{"compound": "TbFeC2 (terbium iron carbide)", "space_group": "Amm2, no. 38", "method": "DFT (r2SCAN)", "formation energy [eV per atom]": -0.29}
{"compound": "MgIn2F8 (magnesium indium fluoride)", "space_group": "C2/m, no. 12", "method": "DFT (r2SCAN)", "formation energy [eV per atom]": -3.06}
{"compound": "Mg2FeSbO6", "space_group": "R3, no. 146", "method": "r2SCAN+U", "formation energy [eV per atom]": -2.26}
{"compound": "Ba6N2Te3", "space_group": "R-3c", "method": "r2SCAN+rVV10", "formation energy [eV per atom]": -1.52}
{"compound": "Rb2TiO3", "space_group": "Cmce", "method": "DFT (r2SCAN)", "formation energy [eV per atom]": -2.62}
{"compound": "Nb3S4 (niobium sulfide)", "space_group": "P63/m, no. 176", "method": "DFT (r2SCAN)", "formation energy [eV per atom]": -1.30}
{"compound": "AuTe2I", "space_group": "Pmma, no. 51", "method": "r2SCAN+rVV10", "formation energy [eV per atom]": -0.12}
{"compound": "W2MoSe2S4", "space_group": "P-6m2, no. 187", "method": "r2SCAN+rVV10", "formation energy [eV per atom]": -0.84}
{"compound": "Mn-Rh-Ga compound MnRh3Ga2", "space_group": "P-3m1, no. 164", "method": "DFT (r2SCAN)", "formation energy [eV per atom]": -0.73}
{"compound": "Ca2AlF7 (calcium aluminum fluoride)", "space_group": "Pnma, no. 62", "method": "DFT (r2SCAN)", "formation energy [eV per atom]": -4.09}
{"compound": "weberite-type Ag2NiAlF7", "method": "r2SCAN+U", "formation energy [eV per atom]": -2.49}
{"compound": "BaCuAs (barium copper arsenide)", "space_group": "P63/mmc, no. 194", "method": "r2SCAN+rVV10", "formation energy [eV per atom]": -0.91}